| crystal | functional | remark | result |
|---|---|---|---|
| CHCHCHCHCC* → CCHCHCHCC* + H* on Mo(111) | harmonic transition-state theory on optB88-vdW//rev-vdW-DF2 | the same calculation in rev-vdW-DF2 missed its lab check on barriers | log10 k_f(200 °C) in s⁻¹ 10.9; log10 k_f(300 °C) in s⁻¹ 11.2; log10 k_f(400 °C) in s⁻¹ 11.4; 300 °C reverse rate constant per site at unit coverages, log10(k/s⁻¹) 5.8 |
| the reaction cyclo[C(CHCH)CHCHCHCHCH]* + O* → cyclo[C(CHC)CHCHCHCHCH]* + OH* on Ru(0001) | harmonic transition-state theory on RPBE//rev-vdW-DF2 | - | common logarithm of the rate constant of the forward reaction in s⁻¹ per site, at 200 °C and unit coverages -1.4; common logarithm of the rate constant of the forward reaction in s⁻¹ per site, at 300 °C and unit coverages 1.2; common logarithm of the rate constant of the forward reaction in s⁻¹ per site, at 400 °C and unit coverages 3.0; 300 °C reverse rate constant per site at unit coverages, log10(k/s⁻¹) 4.6 |